Calculations on CaF$_{6}$Np (space group No. 11) with DFT (r2SCAN) yield a net magnetic moment μ of 0.00 Bohr magnetons per atom. Calculations on Ag$_{2}$BaCdSb$_{2}$ (space group No. 11) with r²SCAN+rVV10 yield a net magnetic moment μ of 0.00 Bohr magnetons per atom. With r²SCAN+rVV10, we obtain for IrS$_{6}$Sn$_{2}$Tl (space group No. 12) a net magnetic moment μ of 0.00 Bohr magnetons per atom. With DFT (r2SCAN), we obtain for ClSeV (space group No. 109) a net magnetic moment μ of 0.67 Bohr magnetons per atom. With DFT-PBE, we obtain for K2NiF4-type Eu$_{2}$O$_{4}$Ti a net magnetic moment μ of 1.98 Bohr magnetons per atom. Calculations on AsGaIr$_{2}$Nb$_{2}$ (space group No. 122) with DFT (r2SCAN) yield a net magnetic moment μ of 0.00 Bohr magnetons per atom. With r²SCAN+U, we obtain for O$_{9}$P$_{2}$VZn$_{2}$ (space group No. 108) a net magnetic moment μ of 0.00 Bohr magnetons per atom. With DFT (r2SCAN), we obtain for CuKNaPt$_{3}$ (space group No. 160) a net magnetic moment μ of 0.00 Bohr magnetons per atom.